DFT results

At the ωB97M-V/SMD//B3LYP-D4 level, the aqueous cleavage of the Si-O bond of SiF2-O in the ring SiF2O(SiH2O) (a cluster model of strained SiO2) by HF2⁻ (3 further explicit waters, etchant at 1 mol/L, associative path) (remark: this method missed its lab check; the change with temperature is unreliable) shows a Gibbs energy barrier at 80 °C (largest rise from the reactants or any minimum reached first) of 37.6 kJ/mol and a log10 of the Eyring rate per bond in s⁻¹ (80 °C, 1 mol/L of etchant) of 7.3.
At the ωB97M-V/SMD//B3LYP-D4 level, the breaking of the germanium-germanium bond in Ge(OH)3-GeH3 (a molecular model of germanium) by liquid water (3 additional explicit water molecules, pure water, associative mechanism) (remark: this method missed its lab check; the change with temperature is unreliable; ωB97M-V's barriers for Ge and SiGe are far above those from measured etch rates) shows a Gibbs energy barrier at 80 °C (largest rise from the reactants or any minimum reached first) of 170.3 kJ/mol, a log10 of the Eyring rate per bond in s⁻¹ (80 °C, in pure water) of -12.3, a Gibbs energy barrier at 160 °C (largest rise from the reactants or any minimum reached first) of 185.0 kJ/mol and a log10 of the Eyring rate per bond in s⁻¹ (160 °C, in pure water) of -9.4.
At the ωB97M-V/SMD//B3LYP-D4 level, the Si–O bond-breaking reaction of Si(OH)3-OTi(OH)3 (a molecular model of titanium silicate) with HF and H3O⁺ acting together in water (3 extra explicit H2O, [preassociated etchant] = 1 M, associative mechanism) (remark: this method missed its lab check; the change with temperature is unreliable; the metal has fewer neighbors than in many solids, so may react far more easily than its film; the metal may hold too few waters; forms with a further bridge, which can be much lower, were left out) shows a Gibbs energy barrier at 80 °C (largest rise from the reactants or any minimum reached first) of 54.9 kJ/mol and a log10 of the Eyring rate per bond in s⁻¹ (80 °C, 1 mol/L of preassociated etchant) of 4.7.
At the ωB97M-V/SMD//B3LYP-D4 level, the aqueous cleavage of the Ga-O bond of [Ga(OH)3-OSi(OH)3]⁻ (a cluster model of a silicate of Ga) by H2O2 (keeping its O-O bond) (3 further explicit waters, etchant at 1 mol/L, a path on which the metal first binds the new group) (remark: this method missed its lab check; the change with temperature is unreliable; the metal has fewer neighbors than in many solids, so may react far more easily than its film; the metal may hold too few waters; ωB97M-V's barriers on metals are below measured ones; forms with a further bridge, which can be much lower, were left out) shows a Gibbs energy barrier at 80 °C (largest rise from the reactants or any minimum reached first) of 79.9 kJ/mol and a log10 of the Eyring rate per bond in s⁻¹ (80 °C, 1 mol/L of etchant) of 1.0.